[LDA] tetragonal LiAgH2 [I41/amd, No. 141]: density of electronic states g(E) within roughly 0.2 eV on either side of the Fermi level = 0.043 states/eV per atom
[LDA] TiWPtCu [P4mm]: density of electronic states g(E) within roughly 0.2 eV on either side of the Fermi level = 1.091 states/eV per atom, average Fermi velocity = 2.014 10⁵ m/s